With harmonic transition-state theory on r²SCAN+rVV10//rev-vdW-DF2, we obtain for TaI* → Ta* + I* on Al-terminated Al3Ta(110) (remark: the same calculation in rev-vdW-DF2 missed its lab check on barriers) a log10(kf/s⁻¹) at 200 °C of 1.8, a log10(kf/s⁻¹) at 300 °C of 3.6, a log10(kf/s⁻¹) at 400 °C of 4.9 and a log10 of the reverse rate constant in s⁻¹ at 300 °C, per site at unit coverages of 10.5.
With harmonic transition-state theory on rev-vdW-DF2, we obtain for the reaction Rh(acac)(CO)2* + O* → Rh(CO)2* + CH3C(O)2CHC(CH3)O* on Rh(211) (acac: acetylacetonate) (remark: this method missed its lab check on barriers) a log10 of the forward rate constant in s⁻¹ at 200 °C, per site at unit coverages of -9.5, a log10 of the forward rate constant in s⁻¹ at 300 °C, per site at unit coverages of -5.9, a log10 of the forward rate constant in s⁻¹ at 400 °C, per site at unit coverages of -3.3 and a log10 of the reverse rate constant in s⁻¹ at 300 °C, per site at unit coverages of 1.0.
With harmonic transition-state theory on optB88-vdW//rev-vdW-DF2, we obtain for the reaction step from MoCl5* and AlH3* to AlH3Cl* and MoCl4* on the Mo(110) facet (remark: the same calculation in rev-vdW-DF2 missed its lab check on barriers; only an estimate, as no saddle converged) a log10 of the forward rate constant in s⁻¹ at 200 °C, per site at unit coverages of 7.7, a log10 of the forward rate constant in s⁻¹ at 300 °C, per site at unit coverages of 8.6 and a log10 of the forward rate constant in s⁻¹ at 400 °C, per site at unit coverages of 9.2.
With harmonic transition-state theory on optB88-vdW//rev-vdW-DF2, we obtain for the decomposition of surface-bound SiClOH to surface-bound OH and SiCl on silicon-terminated tetragonal MoSi2(112) (remark: the same calculation in rev-vdW-DF2 missed its lab check on barriers; the surface itself rearranges) a log10(kf/s⁻¹) at 200 °C of 8.0, a log10(kf/s⁻¹) at 300 °C of 8.8, a log10(kf/s⁻¹) at 400 °C of 9.3 and a log10 of the reverse rate constant in s⁻¹ at 300 °C, per site at unit coverages of 7.9.
Calculations on SiHF_ad → SiF_ad + H_ad on TiSi2(021) (C49 phase, Si termination, axes b > c > a) with harmonic transition-state theory on rev-vdW-DF2 (remark: this method missed its lab check on barriers) yield a log10(kf/s⁻¹) at 200 °C of 11.2, a log10(kf/s⁻¹) at 300 °C of 11.5, a log10(kf/s⁻¹) at 400 °C of 11.8 and a log10 of the reverse rate constant in s⁻¹ at 300 °C, per site at unit coverages of 7.0.
Calculations on the reaction PO* → O* + P* on Ru(10-15) with harmonic transition-state theory on RPBE//rev-vdW-DF2 yield a log10(kf/s⁻¹) at 200 °C of 6.4, a log10(kf/s⁻¹) at 300 °C of 7.5, a log10(kf/s⁻¹) at 400 °C of 8.3 and a log10 of the reverse rate constant in s⁻¹ at 300 °C, per site at unit coverages of -0.8.
Calculations on CH3C* dissociation to CH2C* + H* at the (211) surface of iridium with harmonic transition-state theory on optB88-vdW//rev-vdW-DF2 (remark: the same calculation in rev-vdW-DF2 missed its lab check on barriers) yield a log10(kf/s⁻¹) at 200 °C of 6.4, a log10(kf/s⁻¹) at 300 °C of 7.5, a log10(kf/s⁻¹) at 400 °C of 8.2 and a log10 of the reverse rate constant in s⁻¹ at 300 °C, per site at unit coverages of 6.2.
With harmonic transition-state theory on optB88-vdW//rev-vdW-DF2, we obtain for NHN* dissociation to N2* + H* at the (110) surface of tungsten (remark: the same calculation in rev-vdW-DF2 missed its lab check on barriers) a log10(kf/s⁻¹) at 200 °C of 1.8, a log10(kf/s⁻¹) at 300 °C of 3.9, a log10(kf/s⁻¹) at 400 °C of 5.3 and a log10 of the reverse rate constant in s⁻¹ at 300 °C, per site at unit coverages of -0.3.